Crystal, Symmetry, Case, Functional, Share of the lattice thermal conductivity that is tunnelling between modes at 300 K by the Boltzmann equation in a learned potential [%], Share of the heat-carrying phonons' scattering that is by four-phonon collisions at 300 K by the Boltzmann equation in a learned potential [%], Free path beyond which half of the heat is carried at 300 K by the Boltzmann equation in a learned potential [nm], Lattice thermal conductivity along a at 300 K by the Boltzmann equation in a learned potential [W/(m K)], Lattice thermal conductivity along b at 300 K by the Boltzmann equation in a learned potential [W/(m K)], Lattice thermal conductivity along c at 300 K by the Boltzmann equation in a learned potential [W/(m K)]
Ga3AlN4, Pm, temperature: 300, "Boltzmann equation in PET-MAD, on a structure that the potential relaxed and DFT didn't", 0.00, 3.0, 482.3, 112.39, 150.02, 118.45
GaZnCuTe3, Cm, temperature: 300, "Boltzmann equation in PET-MAD, on a structure that the potential relaxed and DFT didn't", 0.47, 15.2, 145.7, 11.66, 11.56, 10.83